Q: What does GGA-PBE give for AlGaSb2 (P3m1, no. 156) (remark: without LO-TO splitting)?
A: The highest zone-center phonon is 305 cm-1.

Task: estimate the GGA-PBEsol result for fluorite-type SrCl2 ((001) in-plane biaxial strain of +2%).
Answer: static dielectric constant 8.5
In experiments on unstrained SrCl2 (Fm-3m), the static permittivity is 9.19 (298 K).